Q: What does PBEsol+SOC give for a sheet of NbWS₂TeSe (remark: doubtful)?
A: The WF is 5.65 eV.

Task: estimate the DFT (PBEsol) result for the (001) facet of W₂Mo (Fmmm) (6.7 Å thick layer).
Answer: WF 4.97 eV

Task: estimate the DFT (PBEsol) result for a (001) film of PdAl (with a thickness of about 7 Å).
Answer: WF 4.52 eV

Task: estimate the DFT (PBE) result for the (110) surface of WMoN (Imma) (4.5 Å film).
Answer: WF 4.16 eV